DFT results

Task: estimate the HSE06 result for Zr2MgN (space group Cmcm).
Answer: atomic volume 17.4 Å3/atom

Task: estimate the rVV10 result for triclinic C14H12N2Te4 (space group P-1) (at 2 GPa).
Answer: atomic volume 11.8 Å3/atom